| Formula | Space group | Functional | Bulk modulus [GPa] |
|---|---|---|---|
| WBiSbO6 | #29 | DFT (r2SCAN) | 53 |
| Ta2CN | #194 | DFT (r2SCAN) | 329 |